Within r²SCAN+D3(BJ), trigonal VMoSSe3 (P3m1, trigonal) (cell parameters taken from TaMoSSe3) is found to have a lowest q = 0 optical phonon frequency ν_opt (minus sign if imaginary) of 23.30 1/cm. Within r²SCAN, hexagonal ZnS (zinc sulfide) (P6_3mc, hexagonal) (+3% biaxial (0001) strain at constant perpendicular cell length) is found to have a lowest q = 0 optical phonon frequency ν_opt (minus sign if imaginary) of 18.21 1/cm, an average ε∞ of 5.440, a static refractive index n(0) averaged over directions of 2.332 and a ne − no of -0.027. Experimentally, unstrained ZnS (phase not stated) has an electronic permittivity of 5.07 (square of refractive index, labelled sodium D line) and a refractive index of 2.37 (single value). Experimentally, unstrained ZnS (wurtzite, P63mc) has a size of the birefringence of 0.004 (single crystal, at 1400 nm). Within HSE06, trigonal LaInGa (P3m1, trigonal) is found to have a lowest q = 0 optical phonon frequency ν_opt (minus sign if imaginary) of 48.05 1/cm. orthorhombic SBr (Aea2, orthorhombic) (at 6 GPa) was studied in PET-OMat-S+D3(BJ) (machine-learned potential), where its lowest q = 0 optical phonon frequency ν_opt (minus sign if imaginary) equals 46.77 1/cm. rhombohedral Ge2STe (R3m, rhombohedral) (at 2 GPa) was studied in LDA, where its lowest q = 0 optical phonon frequency ν_opt (minus sign if imaginary) equals -40.10 1/cm. half-Heusler ScPtBi was studied in LDA, where its lowest q = 0 optical phonon frequency ν_opt (minus sign if imaginary) equals 139.8 1/cm. Within HSE06, tetragonal Ag2Cu2TiTe4 (I-42m, tetragonal) is found to have a lowest q = 0 optical phonon frequency ν_opt (minus sign if imaginary) of 43.74 1/cm. monoclinic SrAg2GeS2Se2 (C2, monoclinic) was studied in PET-OMat-S (machine-learned potential), where its lowest q = 0 optical phonon frequency ν_opt (minus sign if imaginary) equals 44.47 1/cm.